Computed values

compound & symmetry & case & method & remark & result \\
\hline
InTe & Fm-3m & - & G0W0 from r2SCAN & - & G0W0 quasiparticle lifetime of electrons 2 eV above the Fermi level 12.3 fs; electron inelastic mean free path λ at 2 eV in the G0W0 approximation 9.5 nm; electron inelastic mean free path λ at 5 eV in the G0W0 approximation 2.5 nm; G0W0 quasiparticle lifetime of holes 2 eV below the Fermi level 8.6 fs; hole IMFP at 2 eV (G0W0) 6.4 nm \\
hexagonal Pd2Ge & P-62m & - & r2SCAN with the coupling to phonons & - & linear specific heat coefficient γel (r2SCAN, incl. any SOC correction) 1.92 mJ/(mol K²) \\
orthorhombic GaCdSbS & Pmn2₁ & temperature: 600, bands: hse06, carriers: holes, doping: 19 & r2SCAN's bands fitted to HSE06's (with spin-orbit coupling) & - & Eg used (HSE06+SOC) 0.98 eV \\
triclinic PtSi₃P₂ & P1 & - & DD-r2SCANH with spin-orbit coupling & - & computed E_gap 0.92 eV \\
tetragonal MnMgTe₂ & I4̄2d & temperature: 300 & Boltzmann equation in the hybrid HSE06 & - & mean relative phonon linewidth at 300 K (BTE, HSE06) 0.99 %; fractional contribution of the wave-like channel to κph at T = 300 K (BTE, HSE06 force constants) 1.72 % \\
monoclinic Mg₂Ge₂As₃P & C2 & - & r²SCAN & - & crystal density 3.90 g/cm3; energy above the lowest-energy combination of other phases 12 meV/atom; cohesive energy 3.26 eV atom⁻¹ \\
orthorhombic Si₂ON₂ (010) & Cmc2₁ & - & r²SCAN & - & surface energy per unit area 2.27 J/m2 \\
cubic Fe₂Cu₃CaSb₂O₁₂ & Pn3̄ & - & r2SCAN+U+rVV10 & - & largest atomic magnetic moment 4.00 μ_B; spontaneous magnetization 0.39 T; ferromagnetic stabilization energy relative to the lowest competing magnetic order -51 meV per magnetic atom \\
monoclinic ZnLiKO₂ & C2/m & - & derived from AMSET without the carriers' screening of phonons (r2SCAN's bands fitted to HSE06's, with spin-orbit coupling), and from the phonons' Boltzmann equation (r2SCAN) & - & maximum n-type thermoelectric figure of merit at 600 K (κL scaled from 300 K) 0.0433 \\
orthorhombic Nd₂CN₃Cl & Cmmm & gap: HSE06, wavelength: 589, thickness: 500 & r2SCAN+rVV10 with independent particles and HSE06's gap, where absorption reaches 1 per μm & by direct transitions alone, 0.80 eV above the indirect gap & optical absorption edge taken at α = 1 μm⁻¹ 3.38 eV \\
orthorhombic MnZrSi₂ (110) & Immm & - & PBEsol & - & surface energy per unit area 2.31 J/m2 \\
cubic Zn₂AgCu (331) & Fm3̄m & - & r²SCAN & - & surface energy per unit area 1.20 J/m2 \\
tetragonal OsLiGe₄ & I4/mcm & - & linear response in r2SCAN & - & λep (r2SCAN) 0.71 \\
rhombohedral ordered PbTe₀.₅Se₀.₅ & R3̄m & - & r2SCAN+rVV10, harmonic & - & single-axis r.m.s. atomic displacement √⟨u²⟩ of Te at T = 298 K (r2SCAN with van der Waals correction) 0.1045 angstrom \\
Mg2SnGeN4 & Pmn21 & - & r²SCAN & - & bulk modulus B 148 GPa \\
BaIn2Ge2 & P-3m1 & - & r2SCAN+rVV10 & - & shear modulus 28 GPa; modulus of elasticity 70 GPa \\
monoclinic TaTi₅C₆ & C2/m & - & r²SCAN & - & magnetic moment 0.00 Bohr magnetons per atom \\
orthorhombic In₄Ba₅Te₄S₇ & Imm2 & - & AMSET without the carriers' screening of phonons (r2SCAN's bands fitted to HSE06's, with spin-orbit coupling) & - & AMSET-calculated electron mobility μe at 600 K 31 cm²/Vs; maximum n-type power factor at 600 K (AMSET) 2.2 μW/(cm K²); AMSET-predicted Seebeck coefficient α at 600 K for 10¹⁹ cm⁻³ electron doping -213 μV K⁻¹; maximum figure of merit zT under electron doping at 600 K using an assumed lattice thermal conductivity 0.12; second-best-axis μn at 600 K computed with AMSET 18 cm²/Vs; inverse electron lifetime due to polar phonons in the impurity-free crystal at 600 K 203.8 per ps \\
rhombohedral TaZr₂C & R3̄m & - & r²SCAN & - & bulk modulus B 153 GPa \\
Sn4As3 & R3m & - & r2SCAN+rVV10 & - & E_form -0.01 eV atom⁻¹ \\
tetragonal Bi₂MgBa & I4/mmm & - & r2SCAN+rVV10 & - & energy width ΔE of the transparent range above the lowest plasmon resonance 0.00 eV; width of the hyperbolic energy window 1.24 eV; C*ab 13; L* colour parameter 62; CIELAB a* -2; CIELAB yellow-blue coordinate b* -13 \\
rhombohedral Y₄N₃ & R3̄m & - & r²SCAN & - & product λ⟨ω²⟩ of EPC constant and mean square phonon frequency in r2SCAN, with any SOC correction 284 meV²; ω_log (r2SCAN, with any SOC correction) 30.6 meV \\
rhombohedral LaTlI (0001) & R3̄m & - & r2SCAN+rVV10 & - & surface energy per unit area 0.10 J/m2 \\
tetragonal Ag₂LaSb₂ (101) & P4/nmm & - & r2SCAN+rVV10 & - & surface energy per unit area 0.59 J/m2 \\